Computed values

At the HSE06+D3 level, a two-dimensional (2D) nanosheet of AgCoCl3 (space group Cmc21, #36) (1 layer) (remark: not the ground state) shows a cleavage energy of 0.15 J/m2.
According to PBEsol, S-site N (N_S) in CrSnS2 (space group P-1, #2) (1 in 16) has a density of states within about 0.4 eV of the Fermi level of 0.431 states/eV per atom, a spin polarisation near the Fermi level of 2.31 %, a net spin moment of the cell of 0.382 μB and a largest spin moment on one atom of 1.922 μB.
According to r2SCAN, TaWMoSi6 (space group I4mm, #107) has a lattice constant a of 3.224 Å, a lattice constant c of 23.80 Å, a density of 8.449 g/cm³, a mean distance to the nearest neighbour of 2.612 Å and a shortest distance between two atoms of 2.579 Å.
According to r2SCAN+SOC, the (100) surface plane of YCu2Ga2 (space group P4/nmm, #129) (4.0 Å film) has a calculated band gap of 0.00 eV.
At the r2SCAN+rVV10 level, SnZrO3 (space group R-3) shows a hole mass (harmonic mean over directions) of 0.573 m_e.
At the OFR2 level, a neutral Si-on-Hf antisite defect (Si_Hf) in Hf2Mo3Si (space group P63/mmc, #194) (36-atom cell, from the pure elements) (remark: doubtful: it includes the strain energy of another functional's geometry) shows a defect formation energy of 1.71 eV.
According to r2SCAN, Sc2AuAg3 (space group P4mm, #99) has a density of states within about 0.4 eV of the Fermi level of 0.353 states/eV per atom.
According to r2SCAN+D3(BJ)-ATM, Nb-site Re (Re_Nb) in InNbO4 (space group P2/c, #13) (1 in 4) has a net spin moment of the cell of 2 μB and a largest spin moment on one atom of 1.010 μB.